amorphous In-Ga-Zn-O (In:Ga:Zn = 1:1:2), Zn atom (bonded to 5 O; 3.48 Å from the defect) at an O vacancy (charge +2; the missing O was bonded to 2 In and 2 Zn; nearest metals Zn at 1.7 Å, In at 2.6 Å, Ga at 3.0 Å, Zn at 3.1 Å and Zn at 3.2 Å) by DFT-r2SCAN (remark: such values missed their lab check; a learned potential made the glass; includes a lasting rearrangement of the glass) => quadrupole coupling C_Q of ⁶⁷Zn 35.6 MHz, field-gradient asymmetry η 0.33
O vacancy near the interface of monoclinic-phase HfO₂(001) on an amorphous SiO₂ layer, 1.5 Å into the monoclinic HfO2 from interface 1, at a site bonded to 3 Hf, Fermi level at the VBM of monoclinic HfO2, against O2 molecules by HISS (remark: one site in one model; not checked against measurements) => formation energy (charge +2) -1.31 eV, formation energy (charge +1) 2.62 eV, formation energy (charge 0) 7.22 eV, formation energy (charge -1) 13.31 eV, formation energy (charge -2) 20.12 eV
T-phase (P42/nmc) ZrO₂ (101) film with 5 layers of metal ions and vacuum on both sides, indexed on a 3.6 × 3.6 × 5.2 Å cell, with 1 H2O taken up on each face per 45 Å² cell by one-shot HSE06 on r2SCAN+rVV10 orbitals and geometries (remark: not checked against measurements; sensitive to the arrangement of H) => change in ionisation energy from the bare film (from the bulk band edge, mean of both faces) -0.38 eV
amorphous In-Ga-Zn-O (In:Ga:Zn = 3:1:2), O atom (neighbours Zn at 1.93 Å (which has 3 O), In at 2.03 Å (5 O), In at 2.06 Å (5 O); 2.8 Å from the defect) at interstitial H (charge -1; as H on metal; nearest metals Zn at 1.6 Å, Zn at 1.7 Å, Ga at 3.1 Å, In at 3.3 Å and In at 3.3 Å) by LAK ΔSCF on r2SCAN geometries (remark: not checked against measurements; a learned potential made the glass; usually not the lowest form at this charge; without the cell's charged background, about 0.2 eV higher per unit of positive charge) => core-level O 1s binding-energy shift (relative to its element's mean in the defect-free film) -0.41 eV
a-InGaZnO₄ cooled at a rate of 3 × 10¹² K/s, 96 O atoms, defect-free, quenched sample 4 by DFT-r2SCAN (remark: not checked against measurements; a learned potential made the glass) => mean initial-state O 1s binding-energy shift (of the 4 bonded to 1 In, 2 Ga and 1 Zn, relative to the mean of all) 0.17 eV, mean initial-state O 1s binding-energy shift (of the 8 bonded to 1 In, 1 Ga and 1 Zn, relative to the mean of all) -0.34 eV, mean initial-state O 1s binding-energy shift (of the 3 bonded to 1 In, 1 Ga and 2 Zn, relative to the mean of all) 0.29 eV, mean initial-state O 1s binding-energy shift (of the 4 bonded to 1 In and 3 Zn, relative to the mean of all) 0.17 eV
wurtzite AlN, B dopant on an Al site (BAl), charge +1, spin 1/2, about Cs symmetry, nucleus: N with 1 B at 1.53 Å and 3 Al at 1.95 to 1.99 Å, 3.18 Å from the atom with the most spin by DFT-HSE06 => principal ¹⁴N hyperfine value (smallest in size) 0.36 MHz, principal ¹⁴N hyperfine value (middle in size) 0.42 MHz, principal ¹⁴N hyperfine value (largest in size) 3.84 MHz, core-polarization part of the isotropic ¹⁴N hyperfine coupling -1.02 MHz
gas-phase reaction e + MoOS → MoS + O⁺ + 2e by r2SCAN-D4//ωB97X-D3(BJ) (remark: not checked against measurements) => thermochemical threshold energy at 0 K 20.12 eV
gas-phase ion-pair formation e⁻ + Se(OH)(OMe) → Se(OMe)⁺ + OH⁻ + e⁻ by ωB97M-V//ωB97X-D3(BJ) (remark: not checked against measurements) => thermochemical threshold energy at 0 K 9.87 eV
amorphous In-Ga-Zn oxide (In:Ga:Zn = 3:2:1), H atom (neighbours In at 2.02 Å (which has 5 O), In at 2.16 Å (5 O), In at 2.32 Å (4 O); nearest O at 2.53 and 2.81 Å) at an O vacancy holding one H (charge 0; as H on metal; the missing O was bonded to 3 In; nearest metals In at 2.0 Å, In at 2.3 Å, In at 2.5 Å, In at 3.0 Å and In at 3.5 Å) by DFT-r2SCAN (remark: a learned potential made the glass; it may ionize in a larger cell; this form is never the stable one in HSE06) => net s spin on the atom (in its PAW sphere) 0.026 electrons
Sn solute at the bcc Mo Σ13 (510)[001] STGB, 1.32 solute atoms per nm² by DFT-PBEsol (remark: the same calculation in r2SCAN missed its lab check) => segregation energy from its most stable site in bulk Mo (negative if bound) (most stable site) -1.18 eV
substitutional Te on the Se site in freestanding 2H-WSe₂ monolayer by rev-vdW-DF2 (remark: not checked against measurements) => formation energy when neutral (from solid Te and solid Se) 0.83 eV
bromellite (BeO), As interstitial defect (Asᵢ) by DD-RSH-CAM (remark: this charge state isn't settled) => distance from the As atom to its nearest neighbour, O (charge +5) 1.77 Å, distance from the As atom to its nearest neighbour, O (charge +3) 1.77 Å, distance from the As atom to its nearest neighbour, O (charge +1) 1.79 Å, distance from the As atom to its nearest neighbour, O (charge 0) 1.76 Å, distance from the As atom to its nearest neighbour, O (charge -1) 1.80 Å
cubic C (Fd3̄m, #227), Sn-O pair (SnC–OC), charge -2, atom: O with 1 C at 1.27 Å and 1 Sn at 1.82 Å, part of the defect by HSE06 ΔSCF on r2SCAN geometries (remark: such values missed their lab check) => core-level O 1s binding-energy shift (relative to interstitial O at charge 0) -4.53 eV
HfO₂(1̄11) (monoclinic, hydroxylated, 2.3 terminal OH nm⁻² + 2.3 bridging OH nm⁻²), surface O atom (bonded to 3 Hf, and to Si of the adsorbate; 1.2 Å below the adsorbate-free surface's top heavy atom) beside intact adsorbed Si2H6, coverage 0.76 per nm² by HSE06 ΔSCF on r2SCAN+rVV10 geometries (remark: its lab check passed, but had no case like this) => core-level O 1s binding energy (from the vacuum level of the adsorbate-free surface, calibrated to one measured line) 536.03 eV, core-level O 1s binding-energy shift (relative to the substrate's own line) 0.84 eV
layered hexagonal AlN alloyed with In (33.3% of the cation sublattice), flat layers imposed, clamped to the wurtzite phase's (0001) plane at +2% biaxial strain, one quasi-random Al32In16N48 cell by r2SCAN+rVV10 => volume per cation site 22.40 Å³, c/a ratio 1.431, mean in-plane stress (positive if tensile) -14.6 GPa
cubic PdAl (210) surface (P2₁3, #198), outer planes as cut: AlPd/AlPd/Pd/Al at depths of 0.0/1.5/1.7/1.8 Å by RPBE//rev-vdW-DF2 (remark: not checked against measurements) => work function 4.10 eV
polar orthorhombic (Pca21) Hf0.5Zr0.5O2 with Ti on 6.25% of the cation sites, (001) film at -3% biaxial strain, one quasi-random Hf15Zr15Ti2O64 cell, single domain, axis 1 the long one and 3 along the polarization as counted from fluorite by DFT-PBEsol (remark: not checked against measurements) => piezoelectric constant e31 -0.73 C/m², piezoelectric constant e32 -1.88 C/m², piezoelectric constant e15 -0.01 C/m², piezoelectric constant e24 0.99 C/m²
the gas-phase dissociative ionization e⁻ + WHF2 → WHF⁺ + F + 2 e⁻ by B2GP-PLYP-D3(BJ)//ωB97X-D3(BJ) (remark: not checked against measurements; a ground state's spin is unsure) => thermochemical threshold energy at 0 K 14.15 eV
amorphous In-Ga-Zn oxide (In:Ga:Zn = 1:2:1), O atom (bonded to 3 Ga; 2.97 Å from the defect) at an O vacancy holding two H (charge 0; as two H on metals; the missing O was bonded to 1 In, 2 Ga and 1 Zn; nearest metals Ga at 1.8 Å, Ga at 2.1 Å, In at 2.1 Å, Zn at 2.6 Å and Zn at 3.6 Å) by DFT-r2SCAN (remark: such values missed their lab check; a learned potential made the glass) => quadrupole coupling C_Q of ¹⁷O 5.72 MHz, field-gradient asymmetry η 0.43
the gas-phase reaction Ga(OSiMe3)3 → Ga(OSiMe3)2 + OSiMe3 by PBE0-D3(BJ) (remark: not checked against measurements) => bond dissociation enthalpy at 298 K 431.3 kJ/mol, reaction entropy at 298 K and 1 bar 213 J/(mol K)
clean Ru(0001), reaction SiMe2(nBu)(NMe2) → C8H20NSi* + H* (by C-H scission; SiMe2(nBu)(NMe2) = butyl(dimethylamino)dimethylsilane), 1.01 nm² cell by r2SCAN+rVV10 (remark: crowded by its periodic images) => Bader charge of the reacting Ru atom at the transition state 0.06 e, Bader charge of the reacting C atom at the transition state -0.96 e, Bader charge of the reacting H atom at the transition state -0.03 e
alpha-Al2O3 (R-3c), Si on O's site, charge +4, Si relaxed off the site, like an interstitial beside a vacancy, no free-carrier scattering, 1e20 defects/cm³ by HSE06 (partly with r2SCAN force constants) + T-matrix and Boltzmann transport (remark: the same calculation in r2SCAN missed its lab check on dopants that give free carriers; the defect's scattering is probably a little low) => mean phonon-defect scattering rate from the force-constant change alone (2 THz) 3.8 ns⁻¹, mean phonon-defect scattering rate from the force-constant change alone (3 THz) 22 ns⁻¹, mean phonon-defect scattering rate from the force-constant change alone (4 THz) 170 ns⁻¹, mean phonon-defect scattering rate from the force-constant change alone (6 THz) 350 ns⁻¹, mean phonon-defect scattering rate from the force-constant change alone (8 THz) 300 ns⁻¹, mean phonon-defect scattering rate from the force-constant change alone (12 THz) 290 ns⁻¹
single gas-phase pair of neutral P and W atoms, lowest electronic state found, relative to the separate atoms by scalar-relativistic ωB97M-V (remark: not checked against measurements; lacks spin-orbit coupling, which matters here) => interaction energy (0.9 Å apart) 192.9 eV, interaction energy (1 Å apart) 120.9 eV, interaction energy (1.1 Å apart) 76.39 eV, interaction energy (1.2 Å apart) 48.56 eV, interaction energy (1.3 Å apart) 30.15 eV, interaction energy (1.4 Å apart) 18.05 eV
electron-induced heterolytic cleavage ZnF(NH₂) → Zn(NH₂)⁺ + F⁻ in the gas phase by PBE0-D3(BJ)//ωB97X-D3(BJ) (remark: not checked against measurements) => thermochemical threshold energy at 0 K 10.02 eV